crystal	symmetry	system	method	remark	result
YScN2	Pmmn, no. 59	-	PET-OMat-S+D3(BJ) (machine-learned potential)	-	cell volume per atom 12.8 Å³/atom
SrCaMgS3	C2/c, no. 15	-	r2SCAN	-	lowest zone-center optical phonon frequency (negative if imaginary) -81.62 cm⁻¹
TaWMoRh	P4mm, no. 99	-	HSEsol	-	computed band gap Eg 0.00 eV
Rb2PdAsP	P2_1/m, no. 11	-	r2SCAN	-	shortest P–X distance (X in the first shell) 2.290 Å; longest center-to-vertex distance in the P coordination polyhedron 2.404 Å
CaMg5Sb4	P-3m1, no. 164	-	PBE0	-	computed band gap Eg 1.42 eV
Te	P3121	-	optB88-vdW	-	lowest zone-center optical phonon frequency (negative if imaginary) 82.27 cm⁻¹
Mn3ZnO4	P-43m	-	PET-OMat-S (machine-learned potential)	not the ground state	transverse wave speed cT in a polycrystalline solid 2.608 km/s; Debye temperature derived from elastic moduli 365.5 K
Ba2CoZnN	P4/mmm, no. 123	-	r2SCAN	-	elastic tensor component C33 230.5 GPa; elastic tensor component C44 21.98 GPa; Hill-averaged Poisson ratio 0.282; polycrystalline P-wave velocity 4.084 km/s; transverse wave speed cT in a polycrystalline solid 2.249 km/s; Debye temperature derived from elastic moduli 260.0 K
Ti2SnC	R3m	on the lattice of Ti2GaC	PET-OMat-S (machine-learned potential)	without LO-TO splitting	ω_max(Γ) 668 cm⁻¹
chalcopyrite MgSnP2	-	uniaxial ε_[110] = +3.6%, ε⊥ = 0	HSE06	-	computed band gap Eg 1.87 eV
Sc5InN6	Pmmm, no. 47	-	r2SCAN	doubtful	average electron effective mass 0.31 m_0
LaAlSn	P-6m2, no. 187	-	MS1	-	formation energy from the elements -0.66 eV atom⁻¹
Ca4MgAg	P4/mmm, no. 123	-	MACE-MPA-0 (machine-learned potential)	-	formation energy from the elements -0.14 eV atom⁻¹
Mg3HfZr2Ni6	Immm	-	PBEsol	-	cell volume per atom 14.6 Å³/atom
MgPtCuGa	F-43m, no. 216	-	PBEsol+SOC	-	D(E) averaged from about 0.2 eV below to about 0.2 eV above EF 0.302 states/eV per atom; Fermi velocity averaged over the Fermi surface 10.14 10⁵ m/s; GH 27.69 GPa; modulus of elasticity (Hill average) 77.75 GPa; elastic tensor component C11 141.0 GPa; elastic tensor component C12 131.7 GPa
Rb2NaInF6	I4/m	+1.2% biaxial strain in the (110) plane	BLYP+D3(BJ)	-	cell volume per atom 17.1 Å³/atom